rVV10 predicts that La2OS2 (P4/nmm) (remark: without LO-TO splitting) has a top zone-centre optical mode of 463 cm-1.

r2SCAN+rVV10 gives ZrSeTe (P3m1) (-1.2% biaxial strain in the (0001) plane) a near-Fermi-level density of states (DOS, window half-width ≈ 0.2 eV) of 0.208 states/eV per atom, an energy difference ΔE with respect to the unstrained lattice of 2.370 meV/atom and an average of the two in-plane principal stresses (tension taken as positive) of -1.210 GPa.